DFT results

1. Zr5TiZn6 (space group Cmmm), (010) surface, 13.8 Å film: HSE (remark: doubtful: it includes the strain energy of another functional's geometry) γ_surf 1.9 J m-2
2. CdInPSe (space group R3m), (11-20) surface, 6.3 Å film: r2SCAN+D4 γ_surf 0.7 J m-2
3. LaIrAl (space group P-62m), (10-10) surface, 18.3 Å film: GGA-PBEsol γ_surf 1.3 J m-2
4. (10-11) IrRh4 surface (space group R-3m), 6.9 Å thick: PET-OMAD-S (machine-learned potential) γ_surf 2.6 J m-2
5. (0 0 1) K2TlCl3 surface (space group Immm), 13.3 Å thick: GGA-PBEsol γ_surf 0.3 J m-2
6. (11-20) SrZn3 surface (space group R-3m), 8.6 Å thick: r2SCAN+SOC γ_surf 0.8 J m-2
7. (1 1 0) KNaZnO2 surface (space group C2/c), 9.7 Å thick: r²SCAN γ_surf 0.6 J m-2
8. (11-20) ScAl2 surface (space group P6/mmm), 13.4 Å thick: LDA (remark: doubtful: it includes the strain energy of another functional's geometry) γ_surf 1.5 J m-2
9. (0 1 0) KCl2 surface (space group C2/m), 10.8 Å thick: PET-OMat-S (machine-learned potential) γ_surf 0.3 J m-2
10. (0 0 1) triclinic IrTe2 surface (space group P-1), 8.5 Å thick: PET-OMat-S (machine-learned potential) γ_surf 0.5 J m-2
11. MnFe2Co3 (space group Cmmm), (100) surface, 8.3 Å film: GGA-PBEsol γ_surf 2.8 J m-2
12. PtAuAgZn (space group P4mm), (110) surface, 8.1 Å film: HSEsol+SOC (remark: doubtful: it includes the strain energy of another functional's geometry) γ_surf 1.5 J m-2
13. (11-20) Zr2TiVC4 surface (space group R3m), 6.3 Å thick: r²SCAN γ_surf 3.0 J m-2
14. (10-10) Ca3ZnAl3Ge2 surface (space group P-62m), 6.0 Å thick: optB88-vdW γ_surf 1.1 J m-2
15. (10-10) β-SrCN2 surface, 3.4 Å thick: r²SCAN γ_surf 0.8 J m-2
16. (0 1 0) WMo2Ge6 surface (space group Immm), 12.3 Å thick: HSEsol (remark: doubtful: it includes the strain energy of another functional's geometry) γ_surf 2.0 J m-2